As1 Fr1 H1 (space group C2/m), neutral v$_{H}$, 36-atom cell, from the pure elements | HSE06 (remark: doubtful: it includes the strain energy of another functional's geometry) | formation energy 0.53 eV